First-principles data

[r²SCAN] tetragonal AgSn4Sb5 (No. 139), Si substitutional on Sn (site 2 of 2), 1 in 20: doped-site bond distance d_avg, averaged over the 6 nearest neighbours = 2.829 Å
[r²SCAN] cubic Cs2KIrF6 (No. 225), Pb substitutional on Ir, 1 in 4: doped-site bond distance d_avg, averaged over the 6 nearest neighbours = 2.395 Å, volume change per atom = 6.282 %
[r2SCAN+D3(BJ)] trigonal SbS (No. 164), Bi substitutional on Sb (site 2 of 3), 1 in 18: doped-site bond distance d_avg, averaged over the 6 nearest neighbours = 2.844 Å
[r²SCAN] monoclinic Pb2CdSnTe4 (No. 10), As substitutional on Te (next to 1 Cd, 3 Pb and 2 Sn), 12.5% As: doped-site bond distance d_avg, averaged over the 6 nearest neighbours = 3.005 Å